| formula | symmetry | case | theory | result |
|---|---|---|---|---|
| HfTiS4 | Imma, no. 74 | - | r2SCAN meta-GGA | mean atomic volume 21.4 Å3/atom |
| NbNi2Cu | P4/mmm, no. 123 | - | TPSS | near-Fermi-level density of states (DOS, window half-width ≈ 0.2 eV) 1.062 states/eV per atom; mean carrier speed at the Fermi energy 2.708 10⁵ m/s |
| trigonal selenium | P3121, no. 152 | under biaxial strain of -2% in the (0001) plane | rev-vdW-DF2 | strain energy per atom 3.048 meV per atom; half-trace of the in-plane stress tensor (compression negative) -0.627 GPa |
| KLaHf2O6 | P4/mmm | - | SevenNet-0 (machine-learned potential) | mean atomic volume 14.0 Å3/atom |